{"compound": "half-Heusler MgCuBi (110) surface", "system": "11.2 Å slab", "method": "optB88-vdW", "average DOS within approximately ±0.2 eV of the Fermi level [states/eV per atom]": 0.209}
{"compound": "L12 Ni3Fe", "space_group": "Pm-3m", "method": "PBEsol", "average DOS within approximately ±0.2 eV of the Fermi level [states/eV per atom]": 0.742, "Fermi-surface average of v_F [10⁵ m/s]": 2.971, "electron spin polarization in an energy window around E_F [%]": -57.47, "highest spin moment of any atom [Bohr magnetons]": 2.832, "expt.": "ordered moment = 2.97 μB (Cu3Au type (L1_2), for Fe, 298 K, neutron diffraction and magnetization)"}
{"compound": "C40 NbSi2 (0001) surface", "system": "10.9 Å slab", "method": "PBE", "average DOS within approximately ±0.2 eV of the Fermi level [states/eV per atom]": 0.750}
{"compound": "Hf2VRh", "space_group": "P4/mmm", "method": "PBE", "average DOS within approximately ±0.2 eV of the Fermi level [states/eV per atom]": 1.040, "Fermi-surface average of v_F [10⁵ m/s]": 3.231}